Calculated properties

formula, space group, system, theory, remark, electron band mass [m₀]
ordered ZnTe0.5Se0.5, P-4m2, -, PBEsol, -, 0.08
C18H12P4, P-1, pressurized to 1 GPa, r2SCAN+D3(BJ), -, 0.68
C8H10, P21/c, -, OFR2, -, 2.34
Ag2CaCl4, C2/m, -, GFN1-xTB (tight binding), doubtful: it relaxed to a cell whose proportions differ from the given one's by over 8%, 3.46
Zn4BeTe5, I-4, -, v2-sregTM, -, 0.14
Y5N3O3, Pmm2, -, HLE16, -, 1.08
ordered PbMg0.5Zn0.5Se2, Pm, -, r2SCAN, -, 0.55
Be2CsI5, C2, -, HSE06, -, 0.41
GeSi5, P-3m1, -, PBEsol, doubtful: the gap is so narrow that the bands may be inverted, 0.27
ordered Mg0.5Zn0.5MoN2, P-3m1, -1.2% axial strain in the [0001] direction, PBEsol, -, 0.75
SnSr2O4, P21/c, -0.8% axial strain in the [010] direction, r2SCAN, -, 0.41
B6As5Sb, Cm, "+2% (001) biaxial strain, out-of-plane dimension fixed", r2SCAN, -, 0.29
ordered IrSbTe0.25S0.75, R3, -, LAK, -, 0.90
ZnPb3SSe3, Cm, -, SG4, -, 0.26
InAuMg2S4, I-42m, -, LDA, -, 0.16
Al6N5As, R3, +0.5% equibiaxial strain in (0001), TASK, -, 0.28